Compound & Symmetry & Case & Functional & Remark & Result \\
\hline
RuAs4 & P21/c & +1% biaxial strain in the (100) plane & DFT-PBE & - & maximum distance from As to its first-shell neighbors 2.616 angstrom; ε$_⊥$ (normal to the (100) plane) -0.857 % \\
Pd$_3$Pt$_3$Fe$_2$ & P4mm, tetragonal & - & MACE-MPA-0 (machine-learned potential) & without LO-TO splitting & highest-frequency Γ mode without LO–TO splitting 206 cm⁻¹ \\
AlCu & P-6m2, hexagonal & -2.25% strain applied along the [0001] axis & PET-OMAD-S (machine-learned potential) & - & lowest zone-centre optic mode frequency (negative when imaginary) 182.2 cm⁻¹ \\
MgCdZn2O4 & P1 & - & mBJ & - & harmonic average of the effective mass of holes over crystal directions 1.308 m0 \\